DFT results

Compound; Space group; Case; Functional; Remark; log10 of the helium solubility (atoms per host atom) at 100 °C; log10 of the helium solubility (atoms per host atom) at 400 °C; log10 of the helium solubility (atoms per host atom) at 800 °C
OsAl; Pm-3m; interstitial He, under 1 bar of He, if no compound forms; PBEsol on rescaled r2SCAN geometries; not checked against measurements; -72.1; -42.7; -29.0
Al; Fm-3m; He trapped at a vacancy, vacancies in equilibrium, under 1 bar of He, if no compound forms; RPBE on rescaled r2SCAN geometries; not checked against measurements; -29.6; -19.1; -14.1
ZrSi₂ (zirconium disilicide); No. 63; He interstitial, under 1 bar of He, if no compound forms; r2SCAN+rVV10 on rescaled r2SCAN geometries; not checked against measurements; -49.8; -30.7; -21.9
IrAl; Pm-3m; interstitial He, under 1 bar of He, if no compound forms; r2SCAN+rVV10 on rescaled r2SCAN geometries; "not checked against measurements; the real crystal is probably full of vacancies, unlike this ideal one"; -86.9; -50.8; -34.1